Au2Sn (I4/mmm), (101) surface, 13.6 Å film by DFT (r2SCAN) -> density of states within about 0.2 eV of the Fermi level 0.325 states/eV per atom